Calculated properties

SiHI2 on Ru/Si-terminated CsCl-type RuSi(110) precovered with 12.3 F atoms per square nanometre, surface cell area 0.97 nm² by r2SCAN+rVV10//rev-vdW-DF2 (remark: the same calculation in rev-vdW-DF2 missed its lab check on clean surfaces; the surface itself rearranges; the layer rearranges into a lower form than its reference; the layer has a lower arrangement that the search missed; may include a further rebuilding of the surface) → reaction energy to form it from the gases HI, SiH4 and H2 -3.11 eV
CH2 on the Si-terminated RhSi(011) surface (MnP type, axes b < a < c) with a precoverage of 15.2 Si per nm², surface cell area 1.58 nm² by rev-vdW-DF2 (remark: this method missed its lab check on clean surfaces; an adsorbed state may be short-lived) → ΔE_f [CH4(g)/H2(g) reference] 0.15 eV, ΔE_ads relative to the clean surface (positive = weaker adsorption) -0.76 eV
atomic N adsorbed on Ru(0001) precovered with 4.9 C2H5 per nm², 1.02 nm² cell by r2SCAN+rVV10//rev-vdW-DF2 (remark: the same calculation in rev-vdW-DF2 missed its lab check on clean surfaces; the layer has a lower arrangement that the search missed; the search may have missed a lower arrangement of the layer) → ΔE_f [NH3(g)/H2(g) reference] -0.30 eV, ΔE_ads relative to the clean surface (positive = weaker adsorption) 0.08 eV
HCO adsorbed on Mo(110) precovered with 2.9 (CH3)3CN per nm², 1.75 nm² cell by r2SCAN+rVV10//rev-vdW-DF2 (remark: the same calculation in rev-vdW-DF2 missed its lab check on clean surfaces) → reaction energy to form it from the gases CH4, H2O and H2 0.68 eV